Computed values

HSE gives KMo2SbSe (P-6m2) a computed energy band gap of 0.05 eV. DD-RSH-CAM with spin-orbit coupling gives Ca2MoO8Te (P2) a computed energy band gap of 5.27 eV.